| Formula | System | Theory | Remark | Result |
|---|---|---|---|---|
| 4H-SiC | pair made of a carbon interstitial and carbon-site sulfur, 4H polytype, charge +1, spin 1/2, on the hexagonal site of C, about C1 symmetry, nucleus: Si with 4 C at 1.73 to 1.89 Å, 1.73 Å from the atom with the most spin | PBEsol on HSE06 geometries | the isotropic part lacks core polarization | ²⁹Si isotropic hf coupling (Axx + Ayy + Azz)/3 18.7 MHz; A_dip(²⁹Si) (A∥ = A_iso + 2A_dip) 0.97 MHz |
| bare tetragonal SrTiO3(001), SrO-ended | ordered monolayer of the alcohol C12H26O (R-OH → RO* + H*, R = dodecyl, H* on a surface anion), 3.3 molecules per square nanometre, with 1 in the computational cell | rev-vdW-DF2 | this kind of calculation missed its lab check; such tilts were far too large | angle between the chain axis and the surface normal 55 degrees |